Formula; System; Functional; Remark; -1/-2 trap level above the GaAs valence band edge [eV]
O interstitial in the interfacial region of Al2O3 on Ga-terminated (001) GaAs; 2.4 Å into the GaAs from interface 2, the lower cation-terminated (001) face of GaAs against Al2O3, bonded to 1 As + 1 Ga at charge 0, bonded to 4 Ga at charge -2; TASK; "one site in one model; a metastable level in HSE06; its depth differs with its charge; the same calculation in HSE06 missed its lab check"; 0.06